DFT results

Within DD-RSH-CAM, interstitial As in zinc-blende AlP (F-43m) (remark: the guest may have taken a host atom's site) is found to have a nearest-neighbour As–P distance, charge state +3 of 2.34 Å.

Within HSE06 hybrid DFT, As_In in zinc blende InP is found to have a nearest-neighbour As–P distance, charge state +2 of 2.38 Å and a magnitude of the As displacement from its lattice site for defect charge +2 of 0.00 Å.